- collapsed tetragonal CaFe2As2: DFT-PBEsol net magnetic moment μ 0.00 Bohr magnetons per atom
- cubic Sc2CuGa (Fm-3m): DFT-PBEsol net magnetic moment μ 0.00 Bohr magnetons per atom
- orthorhombic NbO2F (Pma2): DFT (r2SCAN) net magnetic moment μ 0.00 Bohr magnetons per atom
- tetragonal Cs2KZnH5 (I4/mcm): r²SCAN+rVV10 net magnetic moment μ 0.00 Bohr magnetons per atom
- tetragonal ordered PtHg0.5Zn0.5 (P4/mmm): DFT (r2SCAN) net magnetic moment μ 0.00 Bohr magnetons per atom
- monoclinic ThZrI4 (P21/m): r²SCAN+rVV10 net magnetic moment μ 0.00 Bohr magnetons per atom
- tetragonal Li2WO4 (I-4): DFT (r2SCAN) net magnetic moment μ 0.00 Bohr magnetons per atom
- trigonal Li5Zr2N4 (P-3m1): DFT (r2SCAN) net magnetic moment μ 0.00 Bohr magnetons per atom
- orthorhombic CaAuAsO4 (Cmcm): DFT (r2SCAN) net magnetic moment μ 0.00 Bohr magnetons per atom
- orthorhombic CaIrIn4 (Pmma): DFT (r2SCAN) net magnetic moment μ 0.00 Bohr magnetons per atom
- orthorhombic LiNbB4 (Pmmm): DFT (r2SCAN) net magnetic moment μ 0.00 Bohr magnetons per atom
- rhombohedral Ti4InC3 (R-3m): DFT (r2SCAN) net magnetic moment μ 0.00 Bohr magnetons per atom
- tetragonal CsFe2As2 (I4/mmm): DFT-PBEsol net magnetic moment μ 0.00 Bohr magnetons per atom
- MgZrNi2Bi2 (Pmn21): r²SCAN+rVV10 net magnetic moment μ 0.00 Bohr magnetons per atom
- orthorhombic Ra2Pd2Hg (Immm): DFT (r2SCAN) net magnetic moment μ 0.00 Bohr magnetons per atom
- CaBe2Ge2-type GdIr2Si2: DFT (r2SCAN) net magnetic moment μ 0.00 Bohr magnetons per atom